Ca4Tl4S4Br3Cl (space group No. 160) / r2SCAN+rVV10 / energy of formation -1.78 eV/atom
Zr3RuRh2 (space group P-3m1), Ti substituting for Zr (next to 5 Rh and 3 Ru), 1 in 18 / r2SCAN / substitution energy 0.19 eV
intermetallic SrNi2Ga2 (space group No. 70), (001) surface, d_slab = 9.4 Å / r2SCAN+rVV10 / density of states within about 0.2 eV of the Fermi level 0.611 states/eV per atom
Y2TeSe (space group P63/mmc), (11-20) surface, 6.1 Å film / r2SCAN / density of states within about 0.2 eV of the Fermi level 0.597 states/eV per atom
francium silver tin chloride (FrAgSnCl6) (space group No. 149) / r2SCAN / bulk modulus 14 GPa
A-type Gd2O3, (11-20) surface, d_slab = 5.6 Å / EV93 / net moment 2.80 μB/atom
sodium indium sulfide (Na5InS4) (space group No. 11), neutral native S interstitial (S_i), pure-element reservoirs, 40-atom supercell / r2SCAN / defect formation energy 0.61 eV
Ba5Au2Ga (space group I4/mcm), neutral Ga vacancy, 32-atom cell / r2SCAN / density of states within about 0.4 eV of the Fermi level 1.016 states/eV per atom
tin zinc sulfide (SnZnS2) (space group No. 8) / rVV10 (remark: doubtful: it relaxed to a cell whose proportions differ from the given one's by over 8%) / theoretical smallest direct gap 1.421 eV
titanium vanadium oxide (Ti3VO8) (space group No. 71), (010) surface, d_slab = 9.7 Å / HSE06 / theoretical band gap 2.14 eV
intermetallic TiNb3 (space group No. 225), (110) surface, d_slab = 18.4 Å / r2SCAN+SOC / work function 4.56 eV
CaMnOS (space group No. 36), (100) surface, d_slab = 3.7 Å / PBEsol (remark: not the ground state) / net moment 1.25 μB/atom
intermetallic FeIr2Pd (space group No. 160), (11-20) surface, d_slab = 5.4 Å / HSE06 (remark: doubtful: it includes the strain energy of another functional's geometry) / surface energy 2.19 J/m2
CoCuO3 (space group R-3), (11-20) surface, 9.7 Å film / PBEsol (remark: doubtful) / surface energy 1.18 J/m2
NbMoS2Se2 (space group No. 156), Se-site Sb (SbSe) (next to 3 Nb), 1/8 substitution / r2SCAN+D3(BJ) / density of states within about 0.4 eV of the Fermi level 0.306 states/eV per atom
Zr2Zn3Ga3 (space group Pmmm), Ge substituting for Ga (next to 2 Ga, 6 Zn and 4 Zr), 1 in 12 / r2SCAN / substitution energy 0.27 eV